DFT results

Within r²SCANh, GeSSe (space group P21/c) is found to have a high-frequency dielectric constant ε∞ of 4.90, a lowest optical phonon frequency ω_opt(Γ) of 50 1/cm and a wavenumber of the highest vibrational mode at the Brillouin zone center with TO–LO splitting of 415 1/cm.
Within r²SCAN+rVV10, CdSc2Se4 (space group Fd-3m) is found to have an a-axis lattice thermal conductivity at 300 K (r2SCAN, phonon BTE) of 4.94 W m⁻¹ K⁻¹, a κL along b at 300 K (r2SCAN, phonon BTE) of 4.94 W m⁻¹ K⁻¹, a lattice thermal conductivity along [001] at 300 K obtained by solving the BTE with r2SCAN force constants of 4.94 W m⁻¹ K⁻¹, a thermal-conductivity-weighted median phonon mean free path at 300 K from r2SCAN BTE calculations of 103.2 nm, a direction-averaged phonon thermal conductivity of the isotopically pure crystal at 300 K from the Boltzmann transport equation with r2SCAN of 4.99 W m⁻¹ K⁻¹ and a Γ_4ph/Γ_total of heat-carrying phonons at 300 K (r2SCAN, BTE) of 11.3 %.
CuPt-ordered Ga0.5Al0.5As was studied in HSEsol, where its magnetic moment per atom equals 0.00 μ_B/atom.
OTh (space group Fm-3m) was studied in r2SCAN meta-GGA, where its formation energy equals -2.81 eV per atom.
a (10-1)-oriented Co2La4Mg3 surface (space group P2/m) was studied in r2SCAN meta-GGA, where its surface energy γ equals 0.71 J/m².
Au2Pt3 (space group R-3m) was studied in r2SCAN meta-GGA, where its formation energy equals 0.03 eV per atom.
Within a model fitted to full electron-phonon transport (PBEsol, on bands fitted to HSE06's), ordered Sr0.75Ca0.25O (space group Cmmm) (carriers: electrons) is found to have an optimal orientation-averaged n-type S²σ from a model fitted to full e-ph matrix elements of 5.1 μW/(cm K²).
Within r2SCAN meta-GGA, a (11-1)-oriented CuNpTe2 surface (space group P21/c) is found to have a VBM depth below vacuum of 4.82 eV.